Calculated properties

[WC] trigonal HfTi3Bi2P2 (P3m1): mean density of states in a window of roughly ±0.2 eV centred on EF = 0.383 states/eV per atom
[PBEsol] InTa3Bi5 (P6/mmm), -3% biaxial strain in the (10-10) plane, other dimensions held: mean density of states in a window of roughly ±0.2 eV centred on EF = 0.544 states/eV per atom, strain energy = 22.09 meV/atom, avg. in-plane stress (+ = tension) = -4.542 GPa
[SCAN+rVV10] tetragonal ScAg5As (P4/mmm), in the ScPd5As lattice: mean density of states in a window of roughly ±0.2 eV centred on EF = 0.463 states/eV per atom
[r2SCAN] rhombohedral ordered Mg0.5Zn0.5In (R-3m) (remark: doubtful: the k-mesh, or the interpolation on it, may be too coarse): mean density of states in a window of roughly ±0.2 eV centred on EF = 0.297 states/eV per atom
[PBEsol] rhombohedral PtCu3Al3 (R3m): mean density of states in a window of roughly ±0.2 eV centred on EF = 0.338 states/eV per atom
[AM05] rhombohedral SrInB2O6 (R-3): mean density of states in a window of roughly ±0.2 eV centred on EF = 0.571 states/eV per atom
[LDA] PdCo2PtGe2 (P3m1): mean density of states in a window of roughly ±0.2 eV centred on EF = 0.719 states/eV per atom
[OFR2] orthorhombic MoRu4Co3 (Cmm2): mean density of states in a window of roughly ±0.2 eV centred on EF = 1.018 states/eV per atom, spin polarization near EF = -3.03 %, maximum local spin moment = 0.939 Bohr magnetons
[LDA] FeRhAu (P4/nmm): mean density of states in a window of roughly ±0.2 eV centred on EF = 1.037 states/eV per atom, spin polarization near EF = -7.16 %, maximum local spin moment = 2.591 Bohr magnetons, MAE (positive for easy axis) = 0.148 meV/atom, magnetocrystalline anisotropy energy density (positive for an easy axis) = 1.682 MJ/m³, μ_orb of the most magnetic element = 0.075 Bohr magnetons
[PBEsol] cubic TiAg2Al (Fm-3m): mean density of states in a window of roughly ±0.2 eV centred on EF = 0.561 states/eV per atom, average Fermi velocity = 4.029 10⁵ m/s, VRH shear modulus G = 32.37 GPa, E_VRH = 89.68 GPa, elastic stiffness coefficient c11 = 137.9 GPa, elastic stiffness coefficient c12 = 126.1 GPa
[optB86b-vdW] VGe2 (P6222), -2% biaxial strain in the (0001) plane (remark: doubtful: the average over energy may be far from the value at the Fermi level itself, and can even change the other way): mean density of states in a window of roughly ±0.2 eV centred on EF = 0.653 states/eV per atom
[AM05] orthorhombic Fe3PtNi4 (Pmmm): mean density of states in a window of roughly ±0.2 eV centred on EF = 0.866 states/eV per atom, spin polarization near EF = -57.08 %, maximum local spin moment = 2.788 Bohr magnetons
[PBEsol] UNCl (P4/nmm), +1% uniaxial strain along [001] (remark: doubtful): mean density of states in a window of roughly ±0.2 eV centred on EF = 1.754 states/eV per atom, spin polarization near EF = 98.86 %
[PBEsol] orthorhombic GeSnPAs (I212121): mean density of states in a window of roughly ±0.2 eV centred on EF = 0.311 states/eV per atom
[LDA] orthorhombic Ti2Pt3 (Immm): mean density of states in a window of roughly ±0.2 eV centred on EF = 0.863 states/eV per atom
[PBEsol] face-centered cubic Rh, under uniaxial strain of +2.4% in the [111] direction, other dimensions fixed: mean density of states in a window of roughly ±0.2 eV centred on EF = 1.352 states/eV per atom, average Fermi velocity = 5.914 10⁵ m/s, strain energy = 13.13 meV/atom, uniaxial stress (tension positive) = 12.76 GPa
[r2SCAN] orthorhombic NiAg5 (Cmmm): mean density of states in a window of roughly ±0.2 eV centred on EF = 0.343 states/eV per atom
[r2SCAN] Mn2P (I4/mcm): mean density of states in a window of roughly ±0.2 eV centred on EF = 1.051 states/eV per atom
[rev-vdW-DF2] orthorhombic CaAu5Ge2 (Immm): mean density of states in a window of roughly ±0.2 eV centred on EF = 0.323 states/eV per atom
[WC] tetragonal NbMo7 (P4/mmm): mean density of states in a window of roughly ±0.2 eV centred on EF = 0.553 states/eV per atom
[HSE06] monoclinic La2Ni4Sb2CN (C2/m), +1.5% [010] uniaxial strain: mean density of states in a window of roughly ±0.2 eV centred on EF = 0.383 states/eV per atom, strain energy = 1.380 meV/atom, uniaxial stress (tension positive) = 1.858 GPa
[vdW-DF-C09] tetragonal Ag2CuSn2 (I4mm): mean density of states in a window of roughly ±0.2 eV centred on EF = 0.342 states/eV per atom
[rev-vdW-DF2] tetragonal Co2RhAl (P4/mmm): mean density of states in a window of roughly ±0.2 eV centred on EF = 1.510 states/eV per atom, average Fermi velocity = 1.881 10⁵ m/s, spin polarization near EF = -57.83 %, maximum local spin moment = 1.553 Bohr magnetons
[r2SCAN] monoclinic Nb4Ru5Pt (C2/m): mean density of states in a window of roughly ±0.2 eV centred on EF = 0.583 states/eV per atom, VRH shear modulus G = 98.97 GPa, E_VRH = 262.9 GPa, Hill-averaged Poisson ratio = 0.328, isotropic aggregate VP = 5.810 km/s, vt (polycrystal) = 2.938 km/s